DFT results

gas-phase reaction Al(CF3)Cl2 → Al(CF3)Cl + Cl; ωB97M(2)//PBE0-D3(BJ) (remark: not checked against measurements); bond dissociation enthalpy at 298 K: 484.4 kJ/mol
the gas-phase reaction GaHCl2 → GaHCl + Cl; PBE0-D3(BJ) (remark: not checked against measurements); bond dissociation enthalpy at 298 K: 417.0 kJ/mol; reaction entropy at 298 K and 1 bar: 136 J/(mol K)
gas-phase reaction As(OSiMe3)3 → As(OSiMe3)2 + OSiMe3; ωB97M(2)//PBE0-D3(BJ) (remark: not checked against measurements); bond dissociation enthalpy at 298 K: 406.7 kJ/mol
gas-phase reaction ZnCl(OiPr) → ZnCl + OiPr; ωB97M-V//PBE0-D3(BJ) (remark: not checked against measurements; unsure, as CCSD(T) disagrees); bond dissociation enthalpy at 298 K: 349.2 kJ/mol; Gibbs energy of reaction at 298 K and 1 bar: 300 kJ/mol; Gibbs energy of reaction at 500 K and 1 bar: 265 kJ/mol; Gibbs energy of reaction at 700 K and 1 bar: 230 kJ/mol
gas-phase reaction Hf(NH2)3(NMe2) → Hf(NH2)3 + NMe2; ωB97M-V//PBE0-D3(BJ) (remark: not checked against measurements; a structure keeps a stray imaginary mode); bond dissociation enthalpy at 298 K: 387.2 kJ/mol; Gibbs energy of reaction at 298 K and 1 bar: 334 kJ/mol; Gibbs energy of reaction at 500 K and 1 bar: 297 kJ/mol; Gibbs energy of reaction at 700 K and 1 bar: 261 kJ/mol
the gas-phase reaction BCl2 → BCl + Cl; PBE0-D3(BJ) (remark: not checked against measurements); bond dissociation enthalpy at 298 K: 368.8 kJ/mol; reaction entropy at 298 K and 1 bar: 108 J/(mol K)
gas-phase reaction PCl2(NHtBu) → PCl2 + NHtBu; CCSD(T)//PBE0-D3(BJ) (remark: not checked against measurements); bond dissociation enthalpy at 298 K: 321.3 kJ/mol
gas-phase reaction LaCp2(nPr) → LaCp2 + nPr; r2SCAN-D4//PBE0-D3(BJ) (remark: not checked against measurements); bond dissociation enthalpy at 298 K: 236.1 kJ/mol
gas-phase reaction Ru(Me-amd)2 → Ru(Me-amd) + Me-amd, Me-amd: N,N'-dimethylacetamidinato; PBE0-D3(BJ) (remark: not checked against measurements; a ground state's spin is unsure); bond dissociation enthalpy at 298 K: 429.7 kJ/mol; reaction entropy at 298 K and 1 bar: 204 J/(mol K)
the gas-phase reaction GaH2F → GaHF + H; r2SCAN-D4//PBE0-D3(BJ) (remark: not checked against measurements); bond dissociation enthalpy at 298 K: 317.7 kJ/mol
gas-phase reaction Fe(CO)4(NMe3) → Fe(CO)4 + NMe3; PBE0-D3(BJ) (remark: this method missed its lab check; a ground state's spin is unsure); bond dissociation enthalpy at 298 K: 100.1 kJ/mol; reaction entropy at 298 K and 1 bar: 210 J/(mol K)
the gas-phase reaction Co(C2H4)(CO)2(NO) → Co(C2H4)(CO)(NO) + CO; ωB97M(2)//PBE0-D3(BJ) (remark: this method missed its lab check; the functionals disagree widely; far from the other functionals); bond dissociation enthalpy at 298 K: 185.5 kJ/mol
the gas-phase reaction Ge(nPr)4 → Ge(nPr)3 + nPr; ωB97M(2)//PBE0-D3(BJ); bond dissociation enthalpy at 298 K: 331.9 kJ/mol
the gas-phase reaction GeMe2Cl2 → GeMeCl2 + Me; PBE0-D3(BJ); bond dissociation enthalpy at 298 K: 322.1 kJ/mol; reaction entropy at 298 K and 1 bar: 168 J/(mol K)
gas-phase reaction AlCl2(NSi2H6) → AlCl2 + NSi2H6, NSi2H6: disilylamido; CCSD(T)//PBE0-D3(BJ) (remark: not checked against measurements); bond dissociation enthalpy at 298 K: 473.7 kJ/mol
the gas-phase reaction LaCl3(OMe2) → LaCl3 + Me2O; PBE0-D3(BJ) (remark: not checked against measurements); bond dissociation enthalpy at 298 K: 107.7 kJ/mol; reaction entropy at 298 K and 1 bar: 145 J/(mol K)
gas-phase reaction TaCl → Ta + Cl; PBE0-D3(BJ) (remark: spin-orbit coupling is treated only roughly; a ground state's spin is unsure); bond dissociation enthalpy at 298 K: 412.9 kJ/mol; reaction entropy at 298 K and 1 bar: 94 J/(mol K)
gas-phase reaction AlMeCl2(NH2Me) → AlMeCl2 + MeNH2; PBE0-D3(BJ) (remark: this method missed its lab check); bond dissociation enthalpy at 298 K: 150.0 kJ/mol; reaction entropy at 298 K and 1 bar: 157 J/(mol K)
gas-phase reaction BCl2I → BClI + Cl; PBE0-D3(BJ) (remark: not checked against measurements); bond dissociation enthalpy at 298 K: 481.5 kJ/mol; reaction entropy at 298 K and 1 bar: 142 J/(mol K)
gas-phase reaction AlH2(OtBu) → AlH2 + OtBu; PBE0-D3(BJ) (remark: not checked against measurements); bond dissociation enthalpy at 298 K: 461.3 kJ/mol; reaction entropy at 298 K and 1 bar: 162 J/(mol K)
gas-phase reaction TeH(vinyl) → TeH + vinyl; PBE0-D3(BJ) (remark: not checked against measurements; spin-orbit coupling is treated only roughly); bond dissociation enthalpy at 298 K: 253.3 kJ/mol; reaction entropy at 298 K and 1 bar: 140 J/(mol K)
gas-phase reaction IrCl(CO)2 → Ir(CO)2 + Cl; PBE0-D3(BJ) (remark: not checked against measurements; spin-orbit coupling is treated only roughly); bond dissociation enthalpy at 298 K: 386.6 kJ/mol; reaction entropy at 298 K and 1 bar: 119 J/(mol K)
gas-phase reaction Mo(O)Me4 → Mo(O)Me3 + Me; ωB97M(2)//PBE0-D3(BJ); bond dissociation enthalpy at 298 K: 149.1 kJ/mol
gas-phase reaction GaMe2(NHiPr) → GaMe2 + NHiPr; PBE0-D3(BJ) (remark: not checked against measurements); bond dissociation enthalpy at 298 K: 350.8 kJ/mol; reaction entropy at 298 K and 1 bar: 189 J/(mol K)
gas-phase reaction ZrMe → Zr + Me; ωB97M(2)//PBE0-D3(BJ) (remark: not checked against measurements; a ground state's spin is unsure; spin-orbit coupling is treated only roughly); bond dissociation enthalpy at 298 K: 248.1 kJ/mol
gas-phase reaction MoCl5(NMe2) → MoCl5 + NMe2; PBE0-D3(BJ) (remark: not checked against measurements); bond dissociation enthalpy at 298 K: 130.5 kJ/mol; reaction entropy at 298 K and 1 bar: 186 J/(mol K)
gas-phase reaction MoF4Cl → MoF3Cl + F; ωB97M(2)//PBE0-D3(BJ); bond dissociation enthalpy at 298 K: 382.7 kJ/mol
gas-phase reaction BCpMe2 → BCpMe + Me; CCSD(T)//PBE0-D3(BJ) (remark: not checked against measurements); bond dissociation enthalpy at 298 K: 403.2 kJ/mol
the gas-phase reaction ZrCl4(CO) → ZrCl4 + CO; ωB97M(2)//PBE0-D3(BJ) (remark: not checked against measurements); bond dissociation enthalpy at 298 K: 23.4 kJ/mol
gas-phase reaction RhCp(CO)(N2) → RhCp(N2) + CO; ωB97M-V//PBE0-D3(BJ) (remark: not checked against measurements); bond dissociation enthalpy at 298 K: 198.2 kJ/mol; Gibbs energy of reaction at 298 K and 1 bar: 147 kJ/mol; Gibbs energy of reaction at 500 K and 1 bar: 112 kJ/mol; Gibbs energy of reaction at 700 K and 1 bar: 77 kJ/mol
gas-phase reaction HfI(OMe)3 → Hf(OMe)3 + I; ωB97M-V//PBE0-D3(BJ) (remark: not checked against measurements); bond dissociation enthalpy at 298 K: 366.4 kJ/mol; Gibbs energy of reaction at 298 K and 1 bar: 315 kJ/mol; Gibbs energy of reaction at 500 K and 1 bar: 279 kJ/mol; Gibbs energy of reaction at 700 K and 1 bar: 242 kJ/mol
gas-phase reaction La(iBu)3 → La(iBu)2 + iBu; r2SCAN-D4//PBE0-D3(BJ) (remark: not checked against measurements); bond dissociation enthalpy at 298 K: 258.1 kJ/mol